Simulation summary

## indium zinc oxide (amorphous, 1 In per 3 Zn), O atom (bonded to 2 In and 2 Zn; 3.42 Å from the defect) at an O vacancy (charge +2; the missing O was bonded to 2 In and 1 Zn; nearest metals In at 2.3 Å, Zn at 2.3 Å, In at 2.7 Å, Zn at 2.8 Å and Zn at 2.9 Å)
r²SCAN results
remark: not checked against measurements; a learned potential made the glass; without the cell's charged background, about 0.2 eV higher per unit of positive charge; with the core hole its sign may differ
O 1s BE shift (initial state only) vs. mean O BE of the defect-free film: 0.39 eV
O 1s BE shift (initial state only, same atom, defective minus pristine): 0.17 eV

## TiAl3 (space group I4/mmm), N trapped at a vacancy of Al, the lowest of the inequivalent Al sites, N next to 3 Al and 2 Ti
RPBE on rescaled r2SCAN geometries results
remark: not checked against measurements
Eb of interstitial N to the vacancy (no ZPE, Eb > 0 for attraction): 0.97 eV
trapping energy of interstitial nitrogen at the vacancy (positive if trapping is favourable, including r2SCAN zero-point energy): 0.97 eV

## clean Cu(111) surface, reaction [C5HF6O2]* + HfCp(NMe2)3 → NMe2* + [C5HF6O2]Hf(C5H5)(NMe2)2* (HfCp(NMe2)3 = (cyclopentadienyl)tris(dimethylamido)hafnium) at a full inhibitor layer of hexafluoroacetylacetone (enol) (bound by Hhfac → C5HO2F6* + ½ H2; 2.7 per nm²), less one molecule per cell,, 1.48 nm² cell, gas at 10 Pa
transition-state theory on rev-vdW-DF2//r2SCAN+rVV10 results
remark: not checked against measurements; with estimated vibrations
log10 of the forward rate constant from the adsorbed state (s⁻¹) at 250 °C: -2.6

## gallium zinc oxide (amorphous, 1 Ga per 5 Zn), O atom (bonded to 1 Ga and 3 Zn; 3.58 Å from the defect) at an O vacancy (charge 0; the missing O was bonded to 1 Ga and 2 Zn; nearest metals Ga at 1.6 Å, Zn at 1.6 Å, Zn at 1.7 Å, Zn at 3.2 Å and Ga at 3.3 Å)
r²SCAN results
remark: not checked against measurements; a learned potential made the glass; with the core hole its sign may differ
O 1s BE shift (initial state only) vs. mean O BE of the defect-free film: 0.22 eV
O 1s BE shift (initial state only, same atom, defective minus pristine): -0.16 eV

## reaction 1/2 [RhCl(PF3)2]2(g) + 1/2 H2(g) → Rh(s) + 2 PF3(g) + HCl(g)
rev-vdW-DF2 results
remark: this method missed its lab check, putting depositions too far uphill
ΔEel for the reaction: 1.05 eV
Gibbs reaction energy at 200 °C, all gases at 1 bar each: -0.63 eV
Gibbs reaction energy at 300 °C, all gases at 1 bar each: -0.95 eV
Gibbs reaction energy at 400 °C, all gases at 1 bar each: -1.26 eV

## an isolated pair of neutral N and Ne atoms, lowest electronic state found, relative to the separate atoms
scalar-relativistic LDA results
remark: not checked against measurements
two-body interaction energy at 0.3 Å separation: 763.5 eV
two-body interaction energy at 0.35 Å separation: 535.2 eV
two-body interaction energy at 0.4 Å separation: 378.9 eV
two-body interaction energy at 0.45 Å separation: 271.0 eV
two-body interaction energy at 0.5 Å separation: 195.8 eV
two-body interaction energy at 0.6 Å separation: 105.4 eV

## gas-phase reaction InCl2(NEtMe) → InCl(NEtMe) + Cl
a collision-limit estimate on r2SCAN-D4//PBE0-D3(BJ) results
remark: not checked against measurements
log10 of the upper-bound first-order rate constant (s⁻¹) in the high-pressure limit at 200 °C: -20.9
log10 of the upper-bound first-order rate constant (s⁻¹) in the high-pressure limit at 300 °C: -14.1
log10 of the upper-bound first-order rate constant (s⁻¹) in the high-pressure limit at 400 °C: -9.3

## aqueous conversion of [Pb(HO2)(H2O)4]⁺ (roughly square pyramidal, singlet, ligand bound by 1 O, protonated at O) to [Pb(HO2)(H2O)3]⁺ (seesaw, singlet, ligand bound by 1 O, protonated at O), balanced by liquid water; ligand, in any protonation state: peroxide
PBE0-D3(BJ)/SMD//B3LYP-D4 with no outer waters results
remark: not checked against measurements
ΔG° at 25 °C: -10.5 kJ/mol

## amorphous indium gallium zinc oxide with an atomic ratio of In:Ga:Zn = 1:4:1, O atom (of those within 4 Å) whose 1s level changes most at an O vacancy holding one H (charge +1)
r2SCAN ΔSCF results
remark: not checked against measurements; a learned potential made the glass; some sites include a lasting rearrangement of the glass
1σ scatter in ΔEB(O 1s) over 6 sites: 0.43 eV

## (0001) face of ruthenium with 25% of its hcp hollows filled by oxygen in a 2×2 superstructure, C atom (bonded to 3 H and C) of intact adsorbed BuNH2, coverage 0.99 per nm²
r2SCAN ΔSCF on r2SCAN+rVV10 geometries results
remark: not checked against measurements
initial-state part of the C 1s shift (relative to C bonded to 3 H and C in gaseous BuNH2, after adding the adsorbate-free surface's work function): 0.85 eV

## solution-phase equilibrium C6H4O2²⁻ + [Pb(H2O)6]²⁺ ⇌ [Pb(C6H4O2)(H2O)2]⁰ + 4 H2O (solvent: water), ligand, in any protonation state: catecholate
ωB97M-V/C-PCM//B3LYP-D4 with no outer waters results
remark: the same calculation in ωB97M-V/SMD missed its lab check
log K for binding at 25 °C: 42.1

## free-standing (0001) film of 5 cation layers cut from layered hexagonal (P63/mmc) GaN, indexed on a 3.3 × 3.3 × 4.7 Å cell, bare
HSE06 on r2SCAN+rVV10 geometries results
remark: not checked against measurements; the k-mesh can miss a band edge
EA (bulk band edge, mean of both faces): 2.62 eV

## cubic boron arsenide (space group F-43m, No. 216), Cr_B defect, charge +1, 2 unpaired electrons, no free-carrier scattering, 1e20 defects/cm³
r2SCAN + T-matrix and Boltzmann transport results
remark: this method missed its lab check on dopants that give free carriers; leaves out scattering by the defect's spin or reorientation
lattice thermal conductivity (LTC) at T = 200 K: 166 W m-1 K-1
lattice thermal conductivity (LTC) at T = 400 K: 108 W m-1 K-1
lattice thermal conductivity (LTC) at T = 600 K: 86.5 W m-1 K-1

## α-alumina, C_O defect, charge +3, spin 1/2, about C1 symmetry, nucleus: Al with 5 O at 1.85 to 1.97 Å and 1 C at 2.18 Å, 2.18 Å from the atom with the most spin
DD-PBE0 on HSE06 geometries results
remark: the isotropic part lacks core polarization
a_iso(²⁷Al): 12.6 MHz
axial part b of the aluminum-27 hyperfine interaction (A∥ = A_iso + 2b): 6.09 MHz

## α-cristobalite SiO2(101) with 4.9 single silanols per nm², C atom (in C4H12NOSi; bonded to 3 H and O) of the adsorbed product of the step O-SiMe2(NMe2)* + N2O → O-SiMe(NMe2)(OMe)* + N2 (earlier: SiMe2(NMe2)2 binds at O-H and loses NMe2 as HNMe2), coverage 0.61 per nm²
HSE06 ΔSCF on r2SCAN+rVV10 geometries results
remark: its lab check passed, but had no case like this; the product may have lower forms
C 1s binding energy (referenced to the vacuum level of the adsorbate-free surface, calibrated to one measured line): 292.40 eV

## the reaction C2H2* → 2 CH* on Si-terminated MnP-type RhSi(011) (axes b < a < c)
rev-vdW-DF2 results
remark: not checked against measurements
reaction energy relative to isolated adsorbed species, without coadsorbate interactions: 1.62 eV

## amorphous indium gallium zinc oxide with an atomic ratio of In:Ga:Zn = 4:1:1, O atom (neighbours Zn at 1.94 Å (which has 5 O), In at 2.10 Å (6 O), In at 2.19 Å (6 O), In at 2.27 Å (6 O)), defect-free, quenched sample 4, 1 eV broadening, energy scale calibrated to ZnO's measured peak
r2SCAN with half a core hole results
remark: such values missed their lab check; a learned potential made the glass
O K-edge XANES onset energy at σ = 0.25 Mb: 531.79 eV
absorption-weighted mean photon energy ⟨E⟩ at the O K edge from 528 to 548 eV: 538.67 eV
photon energy of the 1st of 2 absorption maxima at the oxygen K edge: 534.6 eV
energy of the 2nd of 2 peaks in the O K-edge XANES: 539.3 eV

## tetragonal (P42/nmc) ZrO2 with Zn on 3.12% of the cation sites and compensating vacancies on 1.56% of the O sites, clamped to the polar phase's (111) plane at -2% biaxial strain, in its own lowest orientation, one quasi-random Zr31ZnO63 cell
r2SCAN+rVV10 results
remark: this method missed its lab check
mean static k value at fixed strain: 43.6
static κ normal to the film at fixed strain, fourfold axis about 55° off the film normal: 57.5
lowest eigenvalue of the clamped static dielectric tensor: 18.9
second-largest principal static permittivity at constant strain: 39.0
largest principal low-frequency dielectric constant, clamped (fixed strain): 72.8

## polar o-Hf0.5Zr0.5O2 with 9.38% of the cations replaced by Mn and 4.69% of the O sites left vacant as compensation, stress-free, one quasi-random Zr15Hf14Mn3O61 cell
r2SCAN+rVV10 results
Z*(Mn), mean: 2.47 e
Z*(Hf), mean: 5.16 e
Z*(Zr), mean: 5.30 e
Z*(O), mean: -2.61 e

## low-density amorphous structure of InGaZnO4 at 5.24 grams per cubic centimetre, O atom (bonded to 2 Ga and 1 Zn; 3.11 Å from the defect) at an O vacancy holding one H (charge -1; as H on metal; the missing O was bonded to 1 Ga and 2 Zn; nearest metals Zn at 1.3 Å, Zn at 1.6 Å, Ga at 1.7 Å, In at 3.1 Å and Zn at 3.5 Å)
r²SCAN results
remark: such values missed their lab check; a learned potential made the glass; metals trap two of the electrons, and in HSE06 such forms are almost never as stable as charge +1
¹⁷O C_Q: 3.67 MHz
asymmetry ηQ of the quadrupole coupling tensor: 0.43

## monoclinic zirconia (space group P21/c, No. 14), Os_Zr defect, net spin 1 μB at charge -3 and 0 μB at charge -4, in a metastable form at charge -3
HSE06 results
remark: one charge is never the lowest (negative U); such values missed their lab check
E_rel (q = -3, from the q = -4 geometry): 0.90 eV
SHR in charge state -3, from the geometry of charge state -4: 21
energy of the effective phonon mode at charge -3, 1D configuration coordinate for the -3/-4 transition: 36 meV
E_rel (q = -4, from the q = -3 geometry): 0.89 eV
SHR in charge state -4, from the geometry of charge state -3: 19
energy of the effective phonon mode at charge -4, 1D configuration coordinate for the -3/-4 transition: 38 meV

## an isolated pair of neutral Pd and Hg atoms, lowest electronic state found, positive if the Hg end is positive
scalar-relativistic r2SCAN results
electric dipole moment at an internuclear distance of 1.5 Å: 0.42 D
electric dipole moment at an internuclear distance of 1.6 Å: -0.01 D
electric dipole moment at an internuclear distance of 1.8 Å: -0.34 D
electric dipole moment at an internuclear distance of 2 Å: -0.35 D
electric dipole moment at an internuclear distance of 2.2 Å: -0.32 D
electric dipole moment at an internuclear distance of 2.4 Å: -0.28 D

## indium gallium oxide (amorphous, 1 In per 1 Ga), O atom (bonded to 2 In and 1 Ga; 2.53 Å from the defect) at an O vacancy (charge 0; the missing O was bonded to 2 In and 1 Ga; nearest metals Ga at 1.5 Å, In at 1.7 Å, In at 2.7 Å, Ga at 3.1 Å and Ga at 3.2 Å)
LAK on r2SCAN geometries results
remark: such values missed their lab check; a learned potential made the glass
¹⁷O C_Q: 5.46 MHz

## gas-phase dissociation GaMeI2⁺ → GaMeI⁺ + I
ωB97M-V//ωB97X-D3(BJ) results
remark: not checked against measurements
ΔE_diss(0 K): 0.71 eV

## cubic indium arsenide (space group F-43m, No. 216), B_In defect, neutral
HSE06 results
B-As bond length (4 nearest As atoms): 2.20 Å
force constant k of the B–As stretch (4 nearest As atoms): 3.5 eV/Å²

## TiO2 rutile with mixed substitutional and interstitial Ga doping (3 Ti-site Ga and 1 Ga_i per 12 f.u.), lowest arrangement found, stress-free, space group P1, the ideal rutile cell's axes a ≤ b
PBEsol results
remark: the same calculation in r2SCAN+rVV10 missed its lab check; the rutile cell can't hold a distortion that may lower it; undoped rutile TiO2 comes out much too soft
soft-mode wavenumber along a: 116 cm⁻¹
b-axis soft-mode frequency: 75 cm⁻¹
soft phonon frequency for polarization along c: 71 cm⁻¹
fraction of the a-axis ionic permittivity due to the soft mode: 0.15
fraction of the b-axis ionic permittivity due to the soft mode: 0.11
proportion of the ionic dielectric response along c arising from the soft phonon: 0.19

## amorphous indium gallium zinc oxide with an atomic ratio of In:Ga:Zn = 5:1:6, In atom (bonded to 5 O and 1 H; to 6 O without the defect; 2.00 Å from the defect) at interstitial H (charge -1; as H on metal; nearest metals In at 1.9 Å, In at 2.0 Å, In at 2.2 Å, Zn at 2.9 Å and In at 3.5 Å)
r²SCAN results
remark: such values missed their lab check, which had only other elements; a learned potential made the glass; usually not the lowest form at this charge; includes a lasting rearrangement of the glass; the sign means little, as η is near 1
¹¹⁵In C_Q: 206 MHz
asymmetry ηQ of the quadrupole coupling tensor: 0.95

## indium gallium oxide (amorphous, 1 In per 5 Ga), 14 O atoms (those within 4 Å of the defect) at interstitial H (charge -1; as H on metal; nearest metals Ga at 1.7 Å, Ga at 1.8 Å, Ga at 2.3 Å, Ga at 2.8 Å and In at 3.3 Å)
r²SCAN results
remark: not checked against measurements; a learned potential made the glass; usually not the lowest form at this charge; without the cell's charged background, about 0.2 eV higher per unit of positive charge
average defect-induced change in the initial-state O 1s binding energy of the same atoms: -0.19 eV

## Si(111) with one H on each top Si atom, etch step (*Si)SiF3 → *SiF + SiF2(g) (SiF2 leaving), 1.15 nm² cell
ωB97M-V//r2SCAN+rVV10 with a CCSD(T) cluster correction results
remark: not checked against measurements
ΔE_rxn before desorption of the products: 1.98 eV

## gas-phase ion-pair formation e⁻ + SnMe3(NCO) → SnMe3⁺ + NCO⁻ + e⁻
ωB97M-V//ωB97X-D3(BJ) results
remark: not checked against measurements
thermochemical threshold at 0 K: 7.00 eV

## gas-phase reaction La(iPr-amd)3 + H2O → La(OH)(iPr-amd)2 + HiPr-amd, iPr-amd: N,N'-diisopropylacetamidinato
ωB97M-V//PBE0-D3(BJ) results
remark: not checked against measurements; the saddle lies below the separated products; the reactants first form a complex; the barrier from the reactants' complex may be much higher
enthalpy of activation at 298 K (one step, relative to separated reactants): -64.3 kJ/mol
GTS − ΣG(separated reactants) at 298 K and 1 bar, one step: -13 kJ/mol
GTS − ΣG(separated reactants) at 500 K and 1 bar, one step: 22 kJ/mol
GTS − ΣG(separated reactants) at 700 K and 1 bar, one step: 56 kJ/mol

## 4H-SiC (space group P63mc), B on C's site next to F on C's site, in its lowest form at each charge
r²SCAN results
remark: not checked against measurements
lowest principal value of the force dipole tensor at defect charge q = 0 (positive when it dilates the crystal): -2.1 eV
intermediate principal elastic dipole component, charge 0 (sign convention: positive = expansive): 14.7 eV
largest eigenvalue of the defect force-dipole tensor at charge 0 (positive when the defect expands the lattice): 26.3 eV